DFT results

ωB97X-D3(BJ) predicts that gaseous BH2(NH2)⁺ (doublet, cation of: aminoborane) has a zero-point energy of 1.163 eV, a lowest harmonic wavenumber of 97 cm-1 and a highest harmonic wavenumber of 3522 cm-1. ωB97X-D3(BJ) predicts that gaseous Ni(CO)3(SMe2)⁻ (doublet, in loosely held pieces, anion of: tricarbonyl(dimethyl sulfide)nickel) has a zero-point energy of 2.723 eV. ωB97X-D3(BJ) predicts that gaseous TiF2Cl⁻ (triplet, anion of: chlorodifluorotitanium) (remark: a ground state's spin is unsure) has a zero-point energy of 0.113 eV. ωB97X-D3(BJ) gives gaseous AlH(SiMe3) (name: hydrido(trimethylsilyl)aluminium) a zero-point energy of 3.193 eV. ωB97X-D3(BJ) gives gaseous CoOF (name: fluorooxocobalt) a zero-point energy of 0.112 eV. ωB97X-D3(BJ) predicts that gaseous Rh(EtCp)(CO)2⁻ (doublet, anion of: dicarbonyl(ethylcyclopentadienyl)rhodium) has a zero-point energy of 4.171 eV. ωB97X-D3(BJ) predicts that gaseous MeN=CH2⁺ (doublet, cation of: N-methylmethanimine) has a zero-point energy of 1.790 eV, a lowest harmonic wavenumber of 132 cm-1 and a highest harmonic wavenumber of 3182 cm-1. ωB97X-D3(BJ) gives gaseous PbMe4⁻ (doublet, anion of: tetramethyllead) (remark: the ion is at best metastable) a zero-point energy of 3.725 eV. ωB97X-D3(BJ) predicts that gaseous TiCp(NH2)2 (name: diamido(cyclopentadienyl)titanium) has a zero-point energy of 3.651 eV. ωB97X-D3(BJ) gives gaseous VBr2⁻ (quintet, anion of: vanadium dibromide) a zero-point energy of 0.035 eV. ωB97X-D3(BJ) predicts that gaseous NbCl⁺ (quartet, cation of: niobium monochloride) has a zero-point energy of 0.029 eV and a harmonic wavenumber of 467 cm-1. ωB97X-D3(BJ) gives gaseous MeSH (name: methanethiol) a zero-point energy of 1.267 eV, a lowest harmonic wavenumber of 245 cm-1 and a highest harmonic wavenumber of 3171 cm-1. ωB97X-D3(BJ) gives gaseous TaBr2 (name: tantalum dibromide) (remark: a ground state's spin is unsure) a zero-point energy of 0.035 eV. ωB97X-D3(BJ) gives gaseous Ga(PH3)⁻ (triplet, anion of: (phosphine)gallium) a zero-point energy of 0.664 eV, a lowest harmonic wavenumber of 167 cm-1 and a highest harmonic wavenumber of 2318 cm-1. ωB97X-D3(BJ) predicts that gaseous RhCl(CO) (name: carbonylchlororhodium) (remark: a ground state's spin is unsure) has a zero-point energy of 0.243 eV, a lowest harmonic wavenumber of 63 cm-1 and a highest harmonic wavenumber of 2191 cm-1. ωB97X-D3(BJ) predicts that gaseous GeMe2(iPr)⁺ (singlet, cation of: isopropyldimethylgermanium) has a zero-point energy of 4.549 eV. ωB97X-D3(BJ) gives gaseous C6H5Br⁻ (doublet, anion of: bromobenzene) a zero-point energy of 2.379 eV. ωB97X-D3(BJ) gives gaseous Si(NH2)(OMe)3⁺ (doublet, cation of: aminotrimethoxysilane) a zero-point energy of 4.206 eV. ωB97X-D3(BJ) gives gaseous CuCp(py)⁻ (doublet, anion of: (cyclopentadienyl)(pyridine)copper) a zero-point energy of 4.600 eV. ωB97X-D3(BJ) predicts that gaseous BCl(OEt) (name: chloro(ethoxo)boron) has a zero-point energy of 2.049 eV. ωB97X-D3(BJ) gives gaseous SbO2Cl (name: chlorodioxoantimony) a zero-point energy of 0.171 eV. ωB97X-D3(BJ) predicts that gaseous Ti(vinyl)4⁻ (doublet, anion of: tetravinyltitanium) has a zero-point energy of 4.394 eV. ωB97X-D3(BJ) gives gaseous PHF2 (name: difluorophosphine) a zero-point energy of 0.399 eV. ωB97X-D3(BJ) gives gaseous MnOF⁻ (sextet, anion of: fluorooxomanganese) a zero-point energy of 0.096 eV. ωB97X-D3(BJ) predicts that gaseous GeCl2 (name: germanium dichloride) has a zero-point energy of 0.061 eV. ωB97X-D3(BJ) predicts that gaseous C2F5CN⁺ (doublet, much stretched, cation of: pentafluoropropionitrile) (remark: DFT may falsely share the charge between the ion's pieces) has a zero-point energy of 0.931 eV. ωB97X-D3(BJ) gives gaseous Ga(EtCp)Me (name: (ethylcyclopentadienyl)(methyl)gallium) a zero-point energy of 4.778 eV. ωB97X-D3(BJ) gives gaseous Sn(OH)(dmap)⁻ (doublet, rearranged, anion of: (1-dimethylamino-2-propoxo)(hydroxo)tin) (remark: the ion is at best metastable) a zero-point energy of 5.009 eV. ωB97X-D3(BJ) predicts that gaseous In(MeCp)Me2⁺ (doublet, cation of: dimethyl(methylcyclopentadienyl)indium) has a zero-point energy of 4.967 eV. ωB97X-D3(BJ) gives gaseous SnH3(iPr) (name: trihydrido(isopropyl)tin) a zero-point energy of 3.108 eV. ωB97X-D3(BJ) predicts that gaseous IrHF⁺ (triplet, cation of: fluorohydridoiridium) has a zero-point energy of 0.236 eV. ωB97X-D3(BJ) gives gaseous NiCl2(NCMe)⁺ (doublet, cation of: (acetonitrile)dichloronickel) a zero-point energy of 1.352 eV.